Computed values

Task: estimate the DFT-HSE06 result for O_As in zincblende GaAs (F4̄3m) (remark: the host may rearrange around O_As(-1)).
Answer: total spin moment for q = -1 0 μB

Q: What does DFT-HSE06 give for F on O's site next to F on O's site in monoclinic ZrO2 (P21/c) (remark: another spin is within 0.1 eV)?
A: The total spin moment for q = 0 is 0 μB.

Task: estimate the DFT-HSE06 result for the Al_Ga–Va_Ga center in monoclinic InGaZnO₄ (P2/m) (modeled as an ordered alloy) (remark: Al_Ga–v_Ga can rearrange into a lower defect).
Answer: total spin moment for q = -2 1 μB and total spin moment for q = -3 0 μB

Task: estimate the DFT-HSE06 result for S on O's site next to Ta on Hf's site in monoclinic HfO2 (P21/c) (remark: S_O–Ta_Hf(+5) may not be converged; the host may rearrange around S_O–Ta_Hf(+5); a level of S_O–Ta_Hf may be missing).
Answer: total spin moment for q = +5 0 μB

Task: estimate the DFT-HSE06 result for the Ge_Ga–Hᵢ center in beta-Ga₂O₃.
Answer: total spin moment for q = +2 0 μB and total spin moment for q = 0 0 μB

Task: estimate the DFT-HSE06 result for the Ge_Y–Si_Y center in bixbyite Y₂O₃ (remark: the host may rearrange around Ge_Y–Si_Y(+4)).
Answer: total spin moment for q = +4 2 μB

Task: estimate the DFT-HSE06 result for the O_Se–P_Se center in 2H-WSe₂.
Answer: total spin moment for q = 0 1 μB and total spin moment for q = -1 0 μB

Q: What does DFT-HSE06 give for the Ca_Al–N_O center in α-Al₂O₃ (R3̄c) (remark: Ca_Al–N_O(+4) can rearrange into a lower defect; Ca_Al–N_O(+4) may not be converged; the host may rearrange around Ca_Al–N_O(+4))?
A: The total spin moment for q = +4 is 0 μB.